When the (11-20) surface plane of rhombohedral InGa3N2As2 in R3m (5.4 Å slab) is calculated with HSE06 hybrid DFT, the CBM depth below vacuum is 4.25 eV. When the (001) surface plane of monoclinic thallium zirconium bromide Tl2ZrBr6 in C2/m (12.2 Å slab) is calculated with r2SCAN meta-GGA, the CBM depth below vacuum is 3.92 eV. When the (11-20) surface plane of rhombohedral barium gold nitride Ba2AuN in R3m (6.0 Å slab) is calculated with HISS, the CBM depth below vacuum is 1.62 eV. When the (11-20) surface plane of trigonal BeCdSSe in P3m1 (9.5 Å slab) is calculated with HSE06 hybrid DFT, the CBM depth below vacuum is 3.23 eV. We ran r2SCAN+rVV10 on the (110) surface of Rb3CrH6 in Fm-3m (12.3 Å film) and found that its CBM depth below vacuum is 1.26 eV. When the (110) surface of Sr4CaO5 in I4/m (16.9 Å film) is calculated with HISS, the CBM depth below vacuum is 0.78 eV. When the (010) surface plane of orthorhombic MgCd2SSe2 in Cmc21 (10.9 Å slab) is calculated with HSE06 hybrid DFT, the CBM depth below vacuum is 3.88 eV. When an atomically thin sheet of monoclinic SnGeS2Se2 in P21/m (1L) is calculated with rVV10 (remark: doubtful), the CBM depth below vacuum is 6.03 eV.